DFT results

crystal, symmetry, case, theory, remark, result
quartz (O₂Si), P3₂21, "H interstitial next to the H interstitial, charge -1, spin 1/2, about C2 symmetry, nucleus: O with 2 Si at 1.60 to 1.61 Å, 2.4 Å from the atom with the most spin, mean of 2 alike", r²SCAN on HSE06 geometries, this charge is never the stable one, quadrupolar coupling constant χ of oxygen-17 -5.34 MHz; Voronoi atomic spin population ρ 0.009 electrons
InGaZnO₄ with an amorphous structure, -, "In atom (neighbours O at 2.09, 2.12, 2.20 and 2.27 Å; H at 1.82 Å; nearest metal Zn at 3.02 Å; 1.82 Å from the defect) at interstitial H (charge -1; as H on metal; nearest metals In at 1.8 Å, In at 2.0 Å, Ga at 2.7 Å, Zn at 2.7 Å and Zn at 3.0 Å)", HSE06 ΔSCF on r²SCAN geometries, "not checked against measurements; a learned potential made the glass; usually not the lowest form at this charge; includes a lasting rearrangement of the glass; without the cell's charged background, about 0.2 eV higher per unit of positive charge", In 3d BE shift vs. mean In BE of the defect-free film 0.18 eV
Ti(HCl)NCl₂* → TiNCl₂* + HCl* on N/Ti-terminated TiN(100), -, -, rev-vdW-DF2, this method missed its lab check; a bond is so stretched that an adsorbate may be little more than its pieces; freeing the products takes more than this barrier; a reactant or product has no intact minimum, transition-state energy relative to the adsorbed reactant 0.07 eV
two H sitting in one O vacancy of amorphous In-Ga-Zn oxide having In:Ga:Zn = 3:2:1, -, mean over sites, DD-PBE0 + transition-state theory with r²SCAN prefactors, a learned potential made the glass; not checked against measurements; in r2SCAN it would probably ionise first at some sites, "log₁₀ Γ (Γ in s⁻¹), minimum-barrier H hop between metal sites, charge 0, T = 100 °C 1.5; log₁₀ Γ (Γ in s⁻¹), minimum-barrier H hop between metal sites, charge 0, T = 250 °C 4.7; log₁₀ Γ (Γ in s⁻¹), minimum-barrier H hop between metal sites, charge 0, T = 400 °C 6.4"
zinc-blende AlAs, -, substitutional Ag impurity at the Al site, DFT (r2SCAN), -, "nearest-neighbour Ag–As distance, charge state 0 2.53 Å; Ag dopant offset from the lattice site at q = 0 0.05 Å; nearest-neighbour Ag–As distance, charge state -1 2.52 Å; Ag dopant offset from the lattice site at q = -1 0.03 Å; nearest-neighbour Ag–As distance, charge state -2 2.52 Å; Ag dopant offset from the lattice site at q = -2 0.06 Å"
reaction RuF* → Ru* + F* on Ru(0001) precovered with 7.9 SiF per nm², -, 1.02 nm² cell, RPBE//rev-vdW-DF2, this method puts whole depositions too far uphill; the layer rearranges into a lower form than its reference; the layer has a lower arrangement that the search missed; the search may have missed a lower arrangement of the layer, "reaction energy relative to isolated adsorbed species, without coadsorbate interactions -0.02 eV"
NiSi, Pnma, "randomly placed interstitial H atoms, 12.0 per 100 lattice sites", DFT-PBEsol, -, density of states at the Fermi level 0.31 states/(eV atom)
reaction Rh(C2H4)2(Cp)* + O* → Rh(C2H4)2* + cyclo[CH(O)CHCHCHCH]* on Rh(211), -, -, r²SCAN+rVV10//rev-vdW-DF2, "the same calculation in rev-vdW-DF2 missed its lab check; the barrier may be far too high, as the path may not begin at the reactant's lowest pose; only an estimate, as no saddle converged; the slab's lower magnetic state isn't used", activation barrier with respect to the separately adsorbed reactants 0.83 eV
neutral Mn atom interacting with a neutral Cs atom in vacuum, -, "lowest electronic state found, relative to the separate atoms", scalar-relativistic Hartree-Fock, not checked against measurements, interaction potential at an internuclear distance of 2.2 Å 4.884 eV; interaction potential at an internuclear distance of 2.4 Å 3.191 eV; interaction potential at an internuclear distance of 2.6 Å 2.239 eV; interaction potential at an internuclear distance of 2.8 Å 1.634 eV; interaction potential at an internuclear distance of 3 Å 1.160 eV; interaction potential at an internuclear distance of 3.25 Å 0.756 eV
"4H-SiC(0001), with one H on each top Si atom, after adsorbing 6.1 HF per nm²", -, 0.98 nm² cell, RPBE//r²SCAN+rVV10, "a rebuilt layer, which a real surface needn't reach; on the hexagonally stacked one of this polytype's two terraces; r2SCAN+rVV10 missed its lab check on level shifts", "vacuum level offset between the modified and unmodified surfaces (modified minus unmodified), referenced to the bulk-like region of the slab 0.68 eV"
amorphous Si₂N₂O with one added In atom, -, "charge +3, Fermi level at mid-gap, mean over cells' lowest sites", HSE06 on r²SCAN geometries, not checked against measurements; a learned potential made the glass; the guest binds to a flaw of the glass in some cells, dissolution energy with respect to a free In atom 2.89 eV
"Cu₂O(100) with bridging OH at an areal density of 5.6/nm², standing in for copper's native oxide", -, "reaction WCl5 → WCl4* + Cl* (with one of the surface's O pulled off it and onto the W, so that the unit has no bond to the surface), 1.43 nm² cell", rev-vdW-DF2//r²SCAN+rVV10, "r2SCAN+rVV10 missed its lab check on barriers; a lower path may exist; a lower, reacted state exists; an electron probably moves on adsorption; includes a rearrangement of the surface", activation barrier from the adsorbed state 0.24 eV
uncovered (0001) face of cobalt, -, "surface Co atom (bonded to 9 Co, and to Cl and Mo of the adsorbate; 0.1 Å above the adsorbate-free surface's top heavy atom) beside reacted MoO2Cl2 (split into ClMoO2 (on Co) and Cl (on Co)), coverage 1.19 per nm²", RPBE ΔSCF on r²SCAN+rVV10 geometries, "its lab check passed, but had no case like this; other products may be lower; about the mean of a spin-split line", cobalt 2p3/2 core-electron binding energy shift (ΔCEBE) from the same level in the substrate -0.18 eV
CTa, Fm-3m, migration of the Zn interstitial, DFT (r2SCAN), -, Bader charge of Zn in the lowest-energy configuration 0.45 e; Zn magnetic moment in the lowest-energy configuration 0.0 Bohr magnetons; ΔV_rel (ground state) 17.9 Å^3; shortest Zn-C distance in the lowest-energy state 1.97 Å; shortest Zn-Ta distance in the lowest-energy state 2.32 Å
amorphous Ga2O3, -, "Ga atom (bonded to 5 O; 3.92 Å from the defect) at an O vacancy (charge 0; the missing O was bonded to 4 Ga; nearest metals Ga at 1.5 Å, Ga at 1.8 Å, Ga at 2.3 Å, Ga at 2.3 Å and Ga at 3.4 Å)", DFT (r2SCAN), such values missed their lab check; a learned potential made the glass, NQCC C_Q for Ga-71 17.3 MHz; quadrupole asymmetry parameter η 0.71
chlorine atom replacing nickel at the Σ3 [1-10](111) symmetric tilt grain boundary in NiAl of CsCl type, -, one solute atom per 0.57 nm², DFT (r2SCAN), not checked against measurements, "minimum segregation energy over all sites, relative to a substitutional site in bulk NiAl (negative if bound) -1.70 eV"
the reaction Al(C2H5)3* + TiF4* → Al(C2H5)3F* + TiF3* on Al-terminated γ-TiAl(110), -, -, harmonic transition-state theory on RPBE//rev-vdW-DF2, "may include the slab's own magnetism; a lower minimum than the products' lies just after the saddle; only an estimate, as no saddle converged", "log10 of the reverse rate coefficient in s⁻¹ per surface site at 300 °C, for unit coverages of the reacting species 6.2"
W segregant at the Ti-terminated Ir(111)/TiN(111) coincidence interface, -, "substituting on the most compressed Ir site, one solute atom per 1.02 nm², matched at 16:13 surface cells, rotated by 13.9°, TiN strained by 0.8% and 0.8%", DFT (r2SCAN), "not checked against measurements; an idealized interface, with no sites tried inside the TiN", energy of the segregated solute minus that of the solute on a substitutional site in bulk Ir 0.31 eV
"NH₂/NH-terminated β-Si₃N₄(0001) (6.0 NH₂/nm², 6.0 NH/nm²)", -, "etch step (*N)2TiF2 + H2O(g) → (*N)TiF2(OH) + *NH (H2O breaking the Ti-N back bond; once the site has reacted with 1 HF; Ti in place of the reacting Si atom; the site also has a dative bond to *NH2), 1.50 nm² cell", r²SCAN+rVV10, this method missed its lab check on barriers, activation energy from the adsorbed state 0.49 eV; E(TS) − E(separated reactants) -0.05 eV; ΔE‡_rev 0.27 eV
"SiCl₂I(ads) → SiClI(ads) + Cl(ads) on C54-TiSi₂(131) (Si/Ti termination, a < b < c)", -, -, optB88-vdW//rev-vdW-DF2, the same calculation in rev-vdW-DF2 missed its lab check; the saddle is mainly another motion than the bond's breaking; further bonds break past the saddle, transition-state energy relative to the adsorbed reactant 0.49 eV
isolated slab with 7 metal-atom layers built from bulk P42/nmc HfO₂ in the (100) orientation, -, "indexed on a 3.6 × 3.6 × 5.2 Å cell, bare", r²SCAN+rVV10, not checked against measurements, surface stress f along the 5.16 Å cell axis (f > 0 for tension) -2.61 N/m; surface stress component perpendicular to the 5.16 Å axis (positive in tension) 8.11 N/m; surface shear stress magnitude along the 5.16 Å cell vector 0.03 N/m
an isolated pair of neutral Be and Co atoms, -, "lowest electronic state found, head-on collision, by centre-of-mass energy", scalar-relativistic LDA, not checked against measurements, minimum approach distance at an energy of 1000 eV 0.2892 Å; minimum approach distance at an energy of 3000 eV 0.1748 Å
polar orthorhombic (Pca21) Hf0.5Zr0.5O2 with uncompensated vacancies on 3.12% of the O sites, -, "stress-free, one quasi-random Hf16Zr16O62 cell, uniform polarization reversal with the polar and spacer layers swapping roles", DFT (LDA), not checked against measurements, "energy barrier to polarisation reversal, ΔE_b 60.7 meV per formula unit; end-point energy difference of the switching path (final minus initial) at fixed dopant arrangement 13.7 meV per formula unit; c-axis spontaneous polarization, half the polarization change on switching 57.9 μC/cm²"
"non-polar orthorhombic (Pbcn) HfO2 with Al on 3.12% of the cation sites, Sc on 3.12% of the cation sites and compensating vacancies on 1.56% of the O sites", -, "stress-free, one quasi-random Hf30AlScO63 cell", r²SCAN+rVV10, -, ECN of O 2.9; mean bond length of oxygen atoms 2.070 Å